{"formula": "cubic K2LaRuO6", "sg": "Fm-3m, no. 225", "xc": "SCAN", "volume [Å³ per atom]": 15}